First-principles data

DFT-PBEsol gives a (010) slab of monoclinic Cl5K3Rb2 [C2/m, #12] (5.3 Å thick film) an ionization energy of 5.57 eV.
DFT-PBEsol gives YPtGa3 [I-4m2] a heat of formation of -0.74 eV atom⁻¹.
PET-OMat-S (machine-learned potential) gives Mn2Fe3 [Immm] (remark: without LO-TO splitting) a highest-frequency Γ mode without LO–TO splitting of 260 cm-1.
DFT (LDA) predicts that EuGe2-type calcium disilicide has an electronic density of states near the Fermi level (within about 0.2 eV) of 0.198 states/eV per atom and an avg. Fermi velocity v_F of 6.400 10⁵ m/s.
r2SCAN+SOC gives a P_N center in rock-salt hafnium nitride [Fm-3m, #225] (1-in-16 replacement) an electronic density of states near the Fermi level (within about 0.4 eV) of 0.294 states/eV per atom.
DFT-PBE gives tetragonal HfO6PbSrTi [I-4, #82] a heat of formation of -2.87 eV atom⁻¹.
PW91 predicts that a (11-20) slab of trigonal MnPdTe2 [P-3m1, #164] (6.2 Å thick film) has an electronic density of states near the Fermi level (within about 0.2 eV) of 0.519 states/eV per atom, a spin polarisation in the vicinity of the Fermi level of 26.26 % and a maximum atom-resolved spin moment of 3.852 Bohr magnetons.
PBE0@PBE gives a two-dimensional structure of Bi2GaSbTe6 a theoretical electronic band gap of 1.19 eV.